First-principles data

[PBEsol on r2SCAN+rVV10 geometries] shorted ferroelectric capacitor with P4mm BaTiO3(001) meeting the terminal Co plane of CoAl(001) at both interfaces, 16 cation planes thick, ending in TiO2 below and BaO above, CsCl-type CoAl strained to fit the film, abrupt single-domain model (remark: not checked against measurements; carriers spilled into the film in r2SCAN+rVV10, so barriers and fields reflect a pinned band edge, not the interface; sensitive to spin): difference in average electron barrier height of the two interfaces (polarization up minus down) = -0.01 eV
[r2SCAN on r2SCAN+rVV10 geometries] amorphous SiO2 of low density, one NH3 molecule (remark: not checked against measurements; the glass is a bond-switching model; in some cells the top is approximate, as no saddle converged, or what the saddle joins is unconfirmed, or a lower path may be missing, or one of the path's saddles is unconfirmed, so the barrier may be too low): median E_a for permeation (highest transition state on the easiest route through the glass vs. the free gas, n = 5 cells) = 0.01 eV, median percolation barrier for diffusion through 5 glass cells, each measured from its deepest site = 0.66 eV